Formula	Space group	Theory	Bulk elastic modulus [GPa]
PdMn₇	Fm3̄m, cubic	MACE-MPA-0 (machine-learned potential)	103